{"formula": "BN", "sg": "F-43m", "xc": "DFT-PBEsol", "cell length a [Å]": 3.607, "observed": "a = 3.62 Å (zincblende, 298 K)"}
{"formula": "Si4GeSn3", "sg": "P2, monoclinic", "case": "Bi_Si center (site 1 of 3), doped with 12.5% bismuth", "xc": "DFT (r2SCAN)", "cell length a [Å]": 6.021, "b [Å]": 5.928, "unit cell dimension c [Å]": 6.048, "mean dopant–neighbour distance over the 4 closest atoms [Å]": 2.762, "relative change in volume per atom [%]": 5.661}
{"formula": "perovskite potassium magnesium trifluoride", "case": "Cs_K center, 1 out of 7", "xc": "DFT (r2SCAN)", "cell length a [Å]": 4.003, "mean dopant–neighbour distance over the 12 closest atoms [Å]": 2.904, "relative change in volume per atom [%]": 2.475}
{"formula": "manganese thiochromite", "sg": "I41/amd, tetragonal", "xc": "DFT (LDA)", "cell length a [Å]": 6.848, "unit cell dimension c [Å]": 9.685}
{"formula": "Ge5HfN8", "sg": "I-4", "case": "Al substituting for Ge (site 2 of 2), 1 in 10", "xc": "DFT-PBEsol", "cell length a [Å]": 6.962, "unit cell dimension c [Å]": 6.913, "mean dopant–neighbour distance over the 4 closest atoms [Å]": 1.912, "relative change in volume per atom [%]": 0.236}
{"formula": "β-aluminum trifluoride", "case": "Cd_Al center (site 1 of 2), 1 out of 6", "xc": "DFT-PBE", "cell length a [Å]": 7.184, "b [Å]": 12.42, "unit cell dimension c [Å]": 7.386, "mean dopant–neighbour distance over the 6 closest atoms [Å]": 2.159, "relative change in volume per atom [%]": 5.136}
{"formula": "CoNi3Si4", "sg": "R3, rhombohedral", "xc": "DFT-PBEsol", "cell length a [Å]": 6.288, "unit cell dimension c [Å]": 7.663}
{"formula": "Cd7S5Te2", "sg": "Cm, monoclinic", "xc": "DFT (LDA)", "cell length a [Å]": 7.260, "b [Å]": 4.192, "unit cell dimension c [Å]": 24.24}
{"formula": "Ge2Si3", "sg": "C2/m", "xc": "DFT-PBEsol", "cell length a [Å]": 6.758, "b [Å]": 3.904, "unit cell dimension c [Å]": 16.06}
{"formula": "Sc2InN3", "sg": "P-3m1, trigonal", "xc": "DFT-PBE", "cell length a [Å]": 3.245, "unit cell dimension c [Å]": 15.82}
{"formula": "Y2C2IBr", "case": "Cl_Br center in a sheet, 1 out of 4", "xc": "DFT (LDA)", "cell length a [Å]": 3.736, "b [Å]": 6.900, "thickness excluding van der Waals radii [Å]": 6.760, "mean dopant–neighbour distance over the 3 closest atoms [Å]": 2.746, "relative variation of the area per atom [%]": -0.618}
{"formula": "Mo2SSeTe2", "sg": "P3m1, trigonal", "xc": "rev-vdW-DF2", "cell length a [Å]": 3.380, "unit cell dimension c [Å]": 26.80}